Computed values

## the gas-phase reaction AlCp3 → AlCp2 + Cp
a collision-limit estimate on r2SCAN-D4//PBE0-D3(BJ) results
remark: not checked against measurements
upper bound on log10(k∞/s⁻¹) at 200 °C: -7.3
upper bound on log10(k∞/s⁻¹) at 300 °C: -2.4
upper bound on log10(k∞/s⁻¹) at 400 °C: 1.0

## gas-phase reaction InH2(SiH3) → InH(SiH3) + H
a collision-limit estimate on CCSD(T)//PBE0-D3(BJ) results
remark: not checked against measurements
upper bound on log10(k∞/s⁻¹) at 200 °C: -16.0
upper bound on log10(k∞/s⁻¹) at 300 °C: -10.3
upper bound on log10(k∞/s⁻¹) at 400 °C: -6.3

## gas-phase reaction Hf(iBu)(OMe)3 → Hf(OMe)3 + iBu
a collision-limit estimate on PBE0-D3(BJ) results
remark: not checked against measurements
upper bound on log10(k∞/s⁻¹) at 200 °C: -11.6
upper bound on log10(k∞/s⁻¹) at 300 °C: -5.9
upper bound on log10(k∞/s⁻¹) at 400 °C: -1.9

## the gas-phase reaction Ir(iPr-amd)3 → Ir(iPr-amd)2 + iPr-amd, iPr-amd: N,N'-diisopropylacetamidinato
a collision-limit estimate on r2SCAN-D4//PBE0-D3(BJ) results
remark: not checked against measurements
upper bound on log10(k∞/s⁻¹) at 200 °C: -6.7
upper bound on log10(k∞/s⁻¹) at 300 °C: -1.3
upper bound on log10(k∞/s⁻¹) at 400 °C: 2.4

## gas-phase reaction [Sr(Me-amd)2]2 → 2 Sr(Me-amd)2, Me-amd: N,N'-dimethylacetamidinato
a collision-limit estimate on ωB97M(2)//PBE0-D3(BJ) results
remark: not checked against measurements
upper bound on log10(k∞/s⁻¹) at 200 °C: -2.9
upper bound on log10(k∞/s⁻¹) at 300 °C: 0.9
upper bound on log10(k∞/s⁻¹) at 400 °C: 3.5

## gas-phase reaction YCp2Br → YCp2 + Br
a collision-limit estimate on ωB97M(2)//PBE0-D3(BJ) results
remark: not checked against measurements
upper bound on log10(k∞/s⁻¹) at 200 °C: -35.6
upper bound on log10(k∞/s⁻¹) at 300 °C: -26.5
upper bound on log10(k∞/s⁻¹) at 400 °C: -20.1

## gas-phase reaction Al(SiH3)Cl2 → AlCl2 + SiH3
a collision-limit estimate on ωB97M(2)//PBE0-D3(BJ) results
remark: not checked against measurements
upper bound on log10(k∞/s⁻¹) at 200 °C: -14.6
upper bound on log10(k∞/s⁻¹) at 300 °C: -8.9
upper bound on log10(k∞/s⁻¹) at 400 °C: -5.0

## the gas-phase reaction HfCpCl3 → HfCl3 + Cp
a collision-limit estimate on CCSD(T)//PBE0-D3(BJ) results
remark: not checked against measurements
upper bound on log10(k∞/s⁻¹) at 200 °C: -28.7
upper bound on log10(k∞/s⁻¹) at 300 °C: -20.3
upper bound on log10(k∞/s⁻¹) at 400 °C: -14.5

## gas-phase reaction Cu(iPr-amd)2 → Cu(iPr-amd) + iPr-amd, iPr-amd: N,N'-diisopropylacetamidinato
a collision-limit estimate on ωB97M-V//PBE0-D3(BJ) results
remark: not checked against measurements
upper bound on log10(k∞/s⁻¹) at 400 °C: 0.6

## the gas-phase reaction VCl3(NHtBu) → VCl3 + NHtBu
a collision-limit estimate on CCSD(T)//PBE0-D3(BJ) results
remark: not checked against measurements; the program warned about an electronic state
upper bound on log10(k∞/s⁻¹) at 200 °C: -14.4
upper bound on log10(k∞/s⁻¹) at 300 °C: -8.4
upper bound on log10(k∞/s⁻¹) at 400 °C: -4.2